Calculated properties

Q: What does harmonic transition-state theory on rev-vdW-DF2 give for H loss from NH2* to give NH* and H* on the Si-terminated (210) facet of TiSi (axis convention b < c < a) (remark: this method missed its lab check on barriers)?
A: The log10 of the rate constant of the forward reaction in s⁻¹ at 200 °C is 5.6, the log10 of the rate constant of the forward reaction in s⁻¹ at 300 °C is 6.9, the log10 of the rate constant of the forward reaction in s⁻¹ at 400 °C is 7.8 and the log10 of the reverse rate constant in s⁻¹ at 300 °C, per site at unit coverages is 1.7.